{"formula": "PbGeO4", "sg": "Pmn21, No. 31", "xc": "PW91", "remark": "doubtful: the gap is so narrow that the bands may be inverted", "mh* (harmonic average over directions) [m₀]": 1.940}